DFT results

According to PBE0-D3(BJ)//ωB97X-D3(BJ), dissociative electron ionisation of an isolated MnO2Cl molecule giving neutral MnOCl, O⁺ and 2 outgoing electrons (remark: not checked against measurements; a ground state's spin is unsure) has a thermodynamic energy threshold E_thr at 0 K of 17.12 eV. According to ωB97M-V//ωB97X-D3(BJ), the gas-phase ion-pair formation e⁻ + MeNO2 → CH2NO2⁺ (rearranged) + H⁻ + e⁻ (parent molecule: nitromethane) (remark: not checked against measurements) has a thermodynamic energy threshold E_thr at 0 K of 12.70 eV. According to B2GP-PLYP-D3(BJ)//ωB97X-D3(BJ), the gas-phase dissociative electron attachment e⁻ + GaMe2(OSiMe3) → GaMe(OSiMe3)⁻ + CH3 (remark: not checked against measurements) has a thermodynamic energy threshold E_thr at 0 K of 1.59 eV. According to PBE0-D3(BJ)//ωB97X-D3(BJ), the gas-phase dissociative electron attachment e⁻ + ZrCpF → ZrF + Cp⁻ (remark: not checked against measurements; a ground state's spin is unsure) has a thermodynamic energy threshold E_thr at 0 K of 3.14 eV. At the ωB97M-V//ωB97X-D3(BJ) level, the gas-phase dissociative ionization e⁻ + AlMe2(OCH2CF3) → AlMe2 + OCH2CF3⁺ (rearranged) + 2 e⁻ (remark: not checked against measurements) shows a thermodynamic energy threshold E_thr at 0 K of 13.04 eV. At the CCSD(T)//ωB97X-D3(BJ) level, the gas-phase dissociative ionization e⁻ + AlF3(NCMe) → AlF3⁺ + MeCN + 2 e⁻ (NCMe: acetonitrile) (remark: not checked against measurements) shows a thermodynamic energy threshold E_thr at 0 K of 15.90 eV. According to ωB97M-V//ωB97X-D3(BJ), the gas-phase dissociative electron attachment e⁻ + YCl2(OEt) → YCl2 + OEt⁻ (remark: not checked against measurements) has a thermodynamic energy threshold E_thr at 0 K of 3.49 eV. According to ωB97M-V//ωB97X-D3(BJ), the gas-phase ion-pair formation e⁻ + AlMe3(NHMe2) → AlMe3⁻ + HNMe2⁺ + e⁻ (remark: not checked against measurements) has a thermodynamic energy threshold E_thr at 0 K of 9.55 eV. According to B2GP-PLYP-D3(BJ)//ωB97X-D3(BJ), the gas-phase dissociative ionization e⁻ + Ru(CO)4(NMe3) → Ru(CO)3(NMe3) + CO⁺ + 2 e⁻ (remark: not checked against measurements) has a thermodynamic energy threshold E_thr at 0 K of 15.21 eV. At the ωB97M-V//ωB97X-D3(BJ) level, the gas-phase dissociative ionization e⁻ + In(NMe2)3 → In(NMe2)2⁺ + NMe2 + 2 e⁻ (remark: not checked against measurements; a ground state's spin is unsure) shows a thermodynamic energy threshold E_thr at 0 K of 8.74 eV. At the ωB97M-V//ωB97X-D3(BJ) level, the gas-phase dissociative electron attachment e⁻ + GaMe → Ga + CH3⁻ (remark: not checked against measurements) shows a thermodynamic energy threshold E_thr at 0 K of 2.62 eV. At the CCSD(T)//ωB97X-D3(BJ) level, the dissociation of an isolated BH(NH2)2 molecule into B(NH2)2 and H⁻ upon capture of a free electron (remark: not checked against measurements) shows a thermodynamic energy threshold E_thr at 0 K of 3.85 eV.